According to LAK on r²SCAN geometries, an O atom (bonded to 3 In and 1 Ga; 2.93 Å from the defect) at an O vacancy (charge 0; the missing O was bonded to 1 In and 2 Ga; nearest metals Ga at 1.6 Å, Ga at 1.9 Å, In at 2.0 Å, Ga at 3.2 Å and In at 3.2 Å) in amorphous ternary oxide containing indium and gallium in a mole ratio of 3 to 1 (remark: such values missed their lab check; a learned potential made the glass) has an oxygen-17 quadrupolar coupling C_Q of -2.51 MHz. At the LAK on r²SCAN geometries level, an O atom (bonded to 1 In and 2 Ga; 3.71 Å from the defect) at interstitial H (charge -1; as H on metal; nearest metals In at 1.7 Å, In at 3.0 Å, Ga at 3.2 Å, In at 3.3 Å and Zn at 3.6 Å) in low-density amorphous InGaZnO4 (4.75 g/cm³) (remark: such values missed their lab check; a learned potential made the glass; usually not the lowest form at this charge) shows an oxygen-17 quadrupolar coupling C_Q of 3.76 MHz.